First-principles data

Compound & Symmetry & System & Method & Remark & Result & measured \\
\hline
Na$_6$Fe$_4$O$_9$ & P-1, No. 2 & - & r2SCAN meta-GGA & - & volume 13.1 Å3/atom & - \\
perovskite RbCuF$_3$ & I4/mcm, No. 140 & - & r2SCAN meta-GGA & - & calculated min. direct gap 1.65 eV & - \\
AlB$_2$ & P6/mmm, No. 191 & - & r2SCAN meta-GGA & - & volume 8.4 Å3/atom & - \\
Ca$_2$Ir$_9$B$_6$ & R-3m, No. 166 & - & r2SCAN meta-GGA & - & E$_f$ -0.52 eV per atom & - \\
HfZrAs$_2$Br$_2$ & Pmm2, No. 25 & - & HSE06 hybrid DFT & - & calculated min. direct gap 0.85 eV & - \\
Sc$_2$HfO$_5$ & Cmcm, No. 63 & - & DFT (PBE) & - & mass density 5.29 g/cc; energy relative to competing phases -6 meV/atom; cohesive energy 7.31 eV per atom & - \\
NaTlCl2 & Cmcm & - & r2SCAN+rVV10 & - & volume 26.4 Å3/atom & - \\
GdPd2Au2 & Cmmm & - & r2SCAN meta-GGA & - & E$_f$ -0.66 eV per atom & - \\
Si(TeO$_3$)$_2$ & P2$_1$, No. 4 & - & r2SCAN+rVV10 & - & E$_f$ -1.65 eV per atom & - \\
PbAuF$_8$ & P-1, No. 2 & - & HSE06 hybrid DFT & - & calculated energy gap 2.37 eV & - \\
TlAuF$_4$ & P4/mbm, No. 127 & - & an optimally tuned hybrid (PBE-based) & - & tuned short-range Fock exchange fraction α 60.0 %; spread of the Wannier function used for tuning 2.02 Å² & - \\
BaAu$_2$O$_4$ & Fmmm, No. 69 & spin polarization neglected & r2SCAN+rVV10 & - & E$_f$ -1.14 eV per atom & - \\
AgMnSbO$_6$ & P312, No. 149 & - & DFT (PBE) & - & calculated energy gap 0.00 eV & - \\
Ca(SH)$_2$ & P-3m1, No. 164 & - & r2SCAN+rVV10 & - & calculated energy gap 3.73 eV & - \\
NiAs-type NiBi & - & - & r2SCAN+rVV10 & - & magnetic moment per atom 0.00 μ_B/atom & - \\
Ta$_7$Fe$_4$Si$_2$C$_7$ & I4/mmm, No. 139 & - & r2SCAN meta-GGA & - & mass density 11.87 g/cc; energy relative to competing phases 52 meV/atom; cohesive energy 7.35 eV per atom; DOS at E$_F$ 0.28 per eV per atom & - \\
Cs$_2$K$_2$AuBi & P-6m2, No. 187 & - & r2SCAN+rVV10 & - & mass density 5.08 g/cc; energy relative to competing phases 59 meV/atom; cohesive energy 2.04 eV per atom & - \\
rutile NiF$_2$ & - & - & r2SCAN+U fit to orders, Monte Carlo & - & Néel temperature from energy mapping 53 K & Néel temperature = 73.22 K (heat capacity) \\
Sr$_4$Fe$_2$Ru$_2$O$_{11}$ & I4/mmm, No. 139 & - & r2SCAN+U & - & maximum local moment m$_{max}$ 3.81 μ_B; magnetic polarization J 0.00 T; lowest energy among non-FM spin configurations, referenced to FM -162 meV per magnetic atom & - \\
VCo$_2$Pt$_2$ & R-3m, No. 166 & - & r2SCAN meta-GGA & the magnetic order is undecided & maximum local moment m$_{max}$ 2.06 μ_B; magnetic polarization J 0.64 T; absolute DOS spin polarization at E$_F$ 15 % & - \\
WMoPt2 & Pmm2 & no spin & r2SCAN meta-GGA & - & shear modulus G 155 GPa; Young modulus 399 GPa & - \\
Fe3AlC & R-3m & - & r2SCAN meta-GGA & - & mass density 6.18 g/cc; energy relative to competing phases 114 meV/atom; cohesive energy 5.07 eV per atom; DOS at E$_F$ 0.64 per eV per atom & - \\
LiScMgPt & F-43m, No. 216 & - & r2SCAN meta-GGA & - & magnetic moment per atom 0.00 μ_B/atom & - \\
Al2Si4O11 & P1 & - & DD-r2SCANH & - & DD-r²SCANH direct–fundamental gap difference E$_g$,dir − E$_g$ 0.00 eV & - \\
KNa$_2$BiCl$_6$ & R3, No. 146 & - & HSEsol & - & volume 28.4 Å3/atom & - \\
MgMn$_6$P$_4$ & P-6m2, No. 187 & - & DFT (PBE) & - & calculated energy gap 0.00 eV & - \\
Ba$_2$Pd$_3$In & R-3m, No. 166 & - & r2SCAN meta-GGA & - & magnetic moment per atom 0.00 μ_B/atom & - \\
defect chalcopyrite ZnIn$_2$Te$_4$ & - & - & r2SCAN meta-GGA & - & volume 34.4 Å3/atom & - \\
Cr$_3$MoO$_8$ & Immm, No. 71 & - & PBE+U & - & mass density 5.03 g/cc; DOS at E$_F$ 0.17 per eV per atom & - \\
Li2PdI6 & P-31m & - & HSE06 hybrid DFT & - & calculated energy gap 0.46 eV & - \\
Sr$_4$Ta$_2$O$_9$ & P-3m1, No. 164 & - & r2SCAN meta-GGA & - & mass density 6.21 g/cc; energy relative to competing phases 56 meV/atom; cohesive energy 6.46 eV per atom & - \\
SrSnSe$_2$ & Pmm2, No. 25 & - & r2SCAN+rVV10 & - & magnetic moment per atom 0.00 μ_B/atom & - \\